Computed values

compound, system, theory, remark, result
clean Al(111) surface, "surface Al atom (bonded to 7 Al, and to C of the adsorbate; 0.2 Å above the adsorbate-free surface's top heavy atom) beside intact adsorbed CO2, adsorbate coverage of 0.91 per nm²", PBEsol ΔSCF on r2SCAN+rVV10 geometries, "its lab check passed, but had no case like this; at best metastable, as a reacted form is lower", "EB(Al 2p3/2) (EF = 0, calibrated to one experimental line) 72.67 eV; Al 2p3/2 BE shift from the substrate signal 0.03 eV"
"AlN(0001), with three F for every four top Al atoms", "surface Al atom (bonded to F and 3 N; 1.7 Å below the adsorbate-free surface's top heavy atom) beside intact adsorbed acetic acid, coverage 1.00 per nm²", HSE06 ΔSCF on r2SCAN+rVV10 geometries, "its lab check passed, but had no case like this; the slab has an unscreened polarization field; the slab's own field lowers the top's lines by roughly 0.55 eV against the substrate's; its calibration, in a metal, may not carry over; a bond of the surface opens", "Al 2p3/2 binding energy (referenced to the vacuum level of the adsorbate-free surface, calibrated to one measured line) 79.76 eV"